Simulation summary

LiMgIn5 (No. 123)
functional: DFT-r2SCAN
shear elastic modulus: 8 GPa
tensile modulus: 22 GPa

LiCrHf2N4 (No. 119)
functional: DFT-r2SCAN
shear elastic modulus: 163.6 GPa
tensile modulus: 394 GPa

NaLiBeI4 (No. 82)
functional: r2SCAN+rVV10
shear elastic modulus: 4.2 GPa
tensile modulus: 11.4 GPa

Ga2UO6 (No. 162)
functional: DFT-r2SCAN
shear elastic modulus: 91 GPa
tensile modulus: 238 GPa